C6H6OS4 (Cc, no. 9) by r2SCAN+rVV10 => gap slope with pressure -138 meV/GPa, computed gap slope with log volume 1.59 eV, computed least direct gap slope with log volume 2.04 eV, hydrostatic bulk modulus 11.5 GPa
La7Sr (Fm-3m, no. 225) by r2SCAN => volume 38.8 Å³/atom
CTe3Y4 (Cmmm, no. 65) by r2SCAN+rVV10 => band centre from the Fermi level (filled shells, Te 5p) -3.86 eV
Cl2CsILi2 (P21/m, no. 11) by HSE06 => computed band gap 5.98 eV